Simulation summary

GaAs, arsenic-on-gallium antisite, charge +1, spin 1/2, about Td symmetry, nucleus: As with 3 Ga at 2.47 to 2.48 Å and 1 As at 2.54 Å, with the most spin, mean of 4 alike
functional: r²SCAN on HSE06 geometries
arsenic-75 quadrupolar coupling constant C_Q: 124 MHz
Voronoi spin population of the atom: 0.164 electrons